Simulation summary

We ran PBEsol on HSE06 geometries on an O vacancy (charge 0; 0.5 Å into the amorphous Al2O3 from the interface; nearest its centre are Al at 1.6 Å, Zr at 1.8 Å and O at 2.2 Å) in a stack of amorphous ZrO2 on amorphous Al2O3 (remark: atoms' shifts narrowly missed their lab check; one small model of the interface) and found that its initial-state O 1s binding energy shift due to the defect, for a single atom 3.4 Å from the defect centre is -0.15 eV, its initial-state O 1s binding energy shift due to the defect, for a single atom 3.5 Å from the defect centre is 0.02 eV, its initial-state O 1s binding energy shift due to the defect, for a single atom 3.6 Å from the defect centre is 0.01 eV, its initial-state Zr 3d binding energy shift due to the defect, for a single atom 3.6 Å from the defect centre is -0.03 eV and its initial-state Al 2p binding energy shift due to the defect, for a single atom 3.7 Å from the defect centre is 0.14 eV.